1. tetragonal copper mercury aluminum sulfide (CuHg2AlS4) (space group No. 121): the study of doping limits (r2SCAN, against HSE06's band edges) p-type pinning energy relative to the VBM 0.54 eV, upper limit of the Fermi level under n-type doping, measured down from the CBM 0.165 eV
2. orthorhombic ordered Mg0.75Zn0.25Se (space group No. 31): the study of doping limits (r2SCAN+rVV10, against HSE06's band edges) p-type pinning energy relative to the VBM 0.17 eV, upper limit of the Fermi level under n-type doping, measured down from the CBM 0.04 eV
3. chalcopyrite BeSiP2: the study of doping limits (r2SCAN+rVV10, against HSE06's band edges) p-type pinning energy relative to the VBM -0.01 eV, upper limit of the Fermi level under n-type doping, measured down from the CBM -0.37 eV
4. rhombohedral In2Se2S (space group No. 160): the study of doping limits (r2SCAN+rVV10, against HSE06's band edges) p-type pinning energy relative to the VBM 0.37 eV, upper limit of the Fermi level under n-type doping, measured down from the CBM -0.36 eV
5. orthorhombic calcium yttrium scandium oxide (CaYScO4) (space group No. 62): the study of doping limits (r2SCAN, against HSE06's band edges) p-type pinning energy relative to the VBM 1.67 eV, upper limit of the Fermi level under n-type doping, measured down from the CBM 0.37 eV
6. orthorhombic Mg3Te2Se (space group No. 36): the study of doping limits (r2SCAN+rVV10, against HSE06's band edges) p-type pinning energy relative to the VBM 0.31 eV, upper limit of the Fermi level under n-type doping, measured down from the CBM -0.18 eV
7. monoclinic zirconium sulfide (ZrS3) (space group No. 11): the study of doping limits (r2SCAN+rVV10, against HSE06's band edges) p-type pinning energy relative to the VBM -0.39 eV, upper limit of the Fermi level under n-type doping, measured down from the CBM -0.71 eV, higher of the two doping limits, each measured into the gap from its band edge -0.39 eV
8. Ti2SnO6 (space group P42/mnm): the study of doping limits (r2SCAN, against HSE06's band edges) p-type pinning energy relative to the VBM 1.26 eV, upper limit of the Fermi level under n-type doping, measured down from the CBM -0.03 eV, lower of the two doping limits, each measured into the gap from its band edge -0.03 eV
9. monoclinic In5P3Te3 (space group No. 8): the study of doping limits (r2SCAN+rVV10, against HSE06's band edges) p-type pinning energy relative to the VBM -0.24 eV, upper limit of the Fermi level under n-type doping, measured down from the CBM -0.222 eV
10. hexagonal NaGeP (space group No. 186): the study of doping limits (r2SCAN+rVV10, against HSE06's band edges) p-type pinning energy relative to the VBM -0.31 eV, upper limit of the Fermi level under n-type doping, measured down from the CBM -0.25 eV, higher of the two doping limits, each measured into the gap from its band edge -0.25 eV
11. rhombohedral barium lutetium oxide (Ba3Lu4O9) (space group No. 146): the study of doping limits (r2SCAN, against HSE06's band edges) p-type pinning energy relative to the VBM 0.72 eV
12. SrCa4O5 (space group I4/m): the study of doping limits (r2SCAN, against HSE06's band edges) p-type pinning energy relative to the VBM 0.15 eV, upper limit of the Fermi level under n-type doping, measured down from the CBM -0.01 eV
13. trigonal magnesium zinc arsenide (MgZn2As2) (space group No. 164): the study of doping limits (r2SCAN, against HSE06's band edges) p-type pinning energy relative to the VBM -0.61 eV, upper limit of the Fermi level under n-type doping, measured down from the CBM 0.09 eV
14. monoclinic BeAl2SiN4 (space group No. 7): the study of doping limits (r2SCAN, against HSE06's band edges) p-type pinning energy relative to the VBM 2.25 eV, upper limit of the Fermi level under n-type doping, measured down from the CBM 2.03 eV
15. monoclinic Th2CBr3 (space group No. 12): the study of doping limits (r2SCAN+rVV10, against HSE06's band edges) p-type pinning energy relative to the VBM -0.60 eV
16. orthorhombic ordered Hg0.5Cd0.5Te0.5Se0.5 (space group No. 24): the study of doping limits (r2SCAN+rVV10, against HSE06's band edges) p-type pinning energy relative to the VBM -0.19 eV, upper limit of the Fermi level under n-type doping, measured down from the CBM -0.57 eV, lower of the two doping limits, each measured into the gap from its band edge -0.57 eV
17. BaZn2O3 (space group Cmc21): the study of doping limits (r2SCAN, against HSE06's band edges) p-type pinning energy relative to the VBM 0.43 eV, upper limit of the Fermi level under n-type doping, measured down from the CBM 0.249 eV
18. MgHg4Te5 (space group I-4): the study of doping limits (r2SCAN+rVV10, against HSE06's band edges) p-type pinning energy relative to the VBM -0.08 eV, upper limit of the Fermi level under n-type doping, measured down from the CBM -0.28 eV
19. BiGaTeO6 (space group P-31c): the study of doping limits (r2SCAN+rVV10, against HSE06's band edges) p-type pinning energy relative to the VBM 0.60 eV
20. orthorhombic ordered Mg0.8Cd0.2Se (space group No. 36): the study of doping limits (r2SCAN+rVV10, against HSE06's band edges) p-type pinning energy relative to the VBM 0.23 eV, upper limit of the Fermi level under n-type doping, measured down from the CBM -0.11 eV, lower of the two doping limits, each measured into the gap from its band edge -0.11 eV
21. GeSiSe3 (space group P21/c): the study of doping limits (r2SCAN+rVV10, against HSE06's band edges) p-type pinning energy relative to the VBM 0.28 eV
22. monoclinic SrGa2O(BO3)2 (space group No. 8): the study of doping limits (r2SCAN, against HSE06's band edges) p-type pinning energy relative to the VBM 1.66 eV
23. TiO2-II (space group No. 60): the study of doping limits (r2SCAN, against HSE06's band edges) p-type pinning energy relative to the VBM 1.58 eV, upper limit of the Fermi level under n-type doping, measured down from the CBM -0.19 eV, lower of the two doping limits, each measured into the gap from its band edge -0.19 eV
24. tetragonal BiOBr (space group No. 129): the study of doping limits (r2SCAN+rVV10, against HSE06's band edges) p-type pinning energy relative to the VBM 0.60 eV, upper limit of the Fermi level under n-type doping, measured down from the CBM 0.10 eV
25. monoclinic ZnTeO4 (space group No. 13): the study of doping limits (r2SCAN, against HSE06's band edges) p-type pinning energy relative to the VBM 1.52 eV, upper limit of the Fermi level under n-type doping, measured down from the CBM -0.77 eV
26. Hg3SeS2 (space group C2): the study of doping limits (r2SCAN+rVV10, against HSE06's band edges) p-type pinning energy relative to the VBM -0.06 eV, upper limit of the Fermi level under n-type doping, measured down from the CBM 0.07 eV, lower of the two doping limits, each measured into the gap from its band edge -0.06 eV
27. 3R-InSe: the study of doping limits (r2SCAN+rVV10, against HSE06's band edges) p-type pinning energy relative to the VBM -0.37 eV
28. Sr2Ta2O7 (space group Fd-3m): the study of doping limits (r2SCAN, against HSE06's band edges) p-type pinning energy relative to the VBM 0.63 eV
29. monoclinic mercury indium sulfide (Hg5In2S8) (space group No. 5): the study of doping limits (r2SCAN, against HSE06's band edges) p-type pinning energy relative to the VBM 1.11 eV, upper limit of the Fermi level under n-type doping, measured down from the CBM -0.28 eV
30. PrTeI (space group Pmmn): the study of doping limits (r2SCAN+rVV10, against HSE06's band edges) p-type pinning energy relative to the VBM 0.80 eV
31. SrPbO2 (space group P21/m): the study of doping limits (r2SCAN+rVV10, against HSE06's band edges) p-type pinning energy relative to the VBM 0.84 eV
32. cubic barium indium tantalum oxide (Ba2InTaO6) (space group No. 225): the study of doping limits (r2SCAN, against HSE06's band edges) p-type pinning energy relative to the VBM 1.15 eV, upper limit of the Fermi level under n-type doping, measured down from the CBM 1.80 eV